Compound & Case & Method & Remark & Result \\
\hline
amorphous indium gallium oxide with an atomic In:Ga ratio of 1:2 & O atom (bonded to 1 In and 3 Ga; 2.74 Å from the defect) at an O vacancy holding one H (charge +1; as H on metal; the missing O was bonded to 1 In and 2 Ga; nearest metals Ga at 1.9 Å, In at 2.3 Å, Ga at 2.5 Å, Ga at 2.8 Å and Ga at 3.5 Å) & LAK on r2SCAN geometries & such values missed their lab check; a learned potential made the glass & ¹⁷O NMR quadrupolar coupling parameter C_Q 1.68 MHz \\
amorphous In-Ga-Zn oxide (In:Ga:Zn = 2:3:1) & O atom (bonded to 1 In and 2 Ga; to 2 In and 1 Ga without the defect; 3.00 Å from the defect) at an O vacancy holding two H (charge 0; as two H on metals; the missing O was bonded to 1 In, 2 Ga and 1 Zn; nearest metals Ga at 2.0 Å, Ga at 2.2 Å, In at 2.3 Å, Zn at 2.8 Å and Ga at 3.4 Å) & HSE06 on r2SCAN geometries & such values missed their lab check; a learned potential made the glass & ¹⁷O NMR quadrupolar coupling parameter C_Q -3.69 MHz \\
amorphous gallium zinc oxide with an atomic Ga:Zn ratio of 5:1 & O atom (neighbours Ga at 1.85 Å (which has 5 O), Ga at 1.90 Å (3 O), Zn at 1.97 Å (5 O); 3.24 Å from the defect) at an O vacancy (charge 0; the missing O was bonded to 3 Ga; nearest metals Ga at 1.5 Å, Ga at 1.7 Å, Ga at 2.9 Å, Ga at 3.0 Å and Zn at 3.5 Å) & DFT (r2SCAN) & such values missed their lab check; a learned potential made the glass & ¹⁷O NMR quadrupolar coupling parameter C_Q 5.78 MHz; asymmetry parameter η of the electric field gradient tensor 0.37 \\
a-In–Ga–Zn–O with cation ratio In:Ga:Zn = 1:4:1 & O atom (bonded to 2 In and 2 Ga; 3.33 Å from the defect) at an O vacancy holding two H (charge +2; as one H on metal and a hydroxyl; the missing O was bonded to 1 In, 1 Ga and 2 Zn; nearest metals Zn at 1.9 Å, Zn at 2.0 Å, Ga at 2.2 Å, In at 2.4 Å and Ga at 3.5 Å) & DFT (r2SCAN) & such values missed their lab check; a learned potential made the glass; the structure isn't a minimum in HSE06 & ¹⁷O NMR quadrupolar coupling parameter C_Q -2.56 MHz; asymmetry parameter η of the electric field gradient tensor 0.85 \\
amorphous indium gallium oxide with an atomic In:Ga ratio of 2:1 & O atom (bonded to 4 In; 3.86 Å from the defect) at interstitial H (charge -1; as a hydroxyl; nearest metals In at 2.5 Å, In at 2.6 Å, In at 2.7 Å, Ga at 2.8 Å and Ga at 3.1 Å) & HSE06 on r2SCAN geometries & such values missed their lab check; a learned potential made the glass; metals trap two of the electrons, and in HSE06 such forms are almost never as stable as charge +1; includes a lasting rearrangement of the glass & ¹⁷O NMR quadrupolar coupling parameter C_Q 2.70 MHz \\
amorphous gallium zinc oxide with an atomic Ga:Zn ratio of 2:1 & O atom (bonded to 3 Ga; 3.17 Å from the defect) at an O vacancy (charge +2; the missing O was bonded to 2 Ga and 1 Zn; nearest metals Ga at 2.0 Å, Ga at 2.4 Å, Zn at 2.9 Å, Ga at 3.0 Å and Zn at 3.7 Å) & LAK on r2SCAN geometries & such values missed their lab check; a learned potential made the glass; includes a lasting rearrangement of the glass & ¹⁷O NMR quadrupolar coupling parameter C_Q 4.80 MHz \\
a-In–Ga–Zn–O with cation ratio In:Ga:Zn = 1:2:1 & O atom (bonded to 1 In, 2 Ga and 1 Zn; 3.57 Å from the defect) at interstitial H (charge -1; as H on metal; nearest metals Ga at 1.6 Å, Ga at 2.7 Å, Ga at 2.9 Å, Zn at 3.2 Å and Zn at 3.4 Å) & DFT (r2SCAN) & such values missed their lab check; a learned potential made the glass; usually not the lowest form at this charge & ¹⁷O NMR quadrupolar coupling parameter C_Q -1.21 MHz; asymmetry parameter η of the electric field gradient tensor 0.22 \\